Computed values

r2SCAN+rVV10 run on a free-standing (01-12) film of 8 cation layers cut from α (corundum, R-3c) Al2O3, indexed on a 4.8 × 4.8 × 13.0 Å cell, at +2% biaxial strain, bare (remark: not checked against measurements) finished: bulk stress σxx at the same strain (x along the 4.84 Å in-plane cell edge, tension positive) = 9.34 GPa, in-plane normal stress of the equally strained bulk transverse to the 4.84 Å lattice vector (positive in tension) = 8.76 GPa, unsigned in-plane shear stress of the strain-matched bulk in the direction of the 4.84 Å cell edge = 0.00 GPa, surface stress σs parallel to the 4.84 Å side of the cell (+ tensile, − compressive) = -0.16 N/m, surface stress in the in-plane direction orthogonal to the 4.84 Å edge of the surface cell (positive values tensile) = 1.83 N/m, absolute in-plane shear surface stress parallel to the 4.84 Å cell edge = 0.00 N/m